Simulation summary

With GGA-PBEsol, we obtain for VCrRh10 in Cm a theoretical Eg of 0.00 eV.
With vdW-DF3-opt2, we obtain for the (010) surface of Al5NAs4 in Cm (3.8 Å film) a theoretical Eg of 2.06 eV.
With SOGGA, we obtain for a (0 1 0)-oriented surface of ordered AlP0.2As0.2Sb0.6 in Imm2 (4.2 Å film) a theoretical Eg of 1.08 eV.
With HSE06+D3, we obtain for a sheet of ordered In0.5Ga0.5Se in Pmma (2 layers) a theoretical Eg of 2.07 eV.